Computed values

Within r2SCAN+SOC, CaMgAu₂(110) in P4/mmm (12.1 Å thick) (remark: doubtful) is found to have a density of states within about 0.2 eV of the Fermi level of 0.520 states/eV per atom.
Within PBEsol, a neutral Ge-on-Co antisite in La5Co2Ge in Fmmm (32-atom cell, from the pure elements) is found to have a defect formation energy of -1.68 eV.
The point defect Mn_Ni (next to 8 Ni and 4 Pt) in FePt₃Ni₁₂ in Fmmm (1/24 substitution) was studied in PBEsol, where its density of states within about 0.4 eV of the Fermi level equals 1.320 states/eV per atom, its spin polarisation near the Fermi level equals -43.38 %, its net spin moment of the cell equals 25.31 μB and its largest spin moment on one atom equals 3.134 μB.
Within BEEF-vdW, Au substituting for Zn in Ag2Zn2Sn in P4/mbm (1 in 12) is found to have a density of states within about 0.4 eV of the Fermi level of 0.288 states/eV per atom.
The neutral point defect Va_Zr in ZrN in I4/mmm (biaxially strained by +1.6% in the (001) plane, cell of 32 atoms) was studied in PBEsol, where its mean outward shift of the defect site's first shell of neighbours equals 0.073 Å and its largest shift of a host atom equals 0.087 Å.
Sr2Bi2O4BrCl in Pm was studied in HSE06, where its density equals 5.630 g/cm³, its mean distance to the nearest neighbour equals 2.362 Å, its lattice constant a equals 7.003 Å, its lattice constant b equals 4.253 Å, its lattice constant c equals 7.916 Å and its β of the conventional cell equals 104.9 °.
NiCu₃(001) in Pmmn (4.3 Å thick) was studied in LDA (remark: doubtful: it includes the strain energy of another functional's geometry), where its surface energy equals 1.98 J/m2.
Fe substituting for Mo (site 1 of 3) in Mo3VS3Se5 in P3m1 (1 in 9) was studied in r²SCAN, where its density of states within about 0.4 eV of the Fermi level equals 0.294 states/eV per atom, its spin polarisation near the Fermi level equals 23.77 %, its net spin moment of the cell equals 4.771 μB and its largest spin moment on one atom equals 2.022 μB.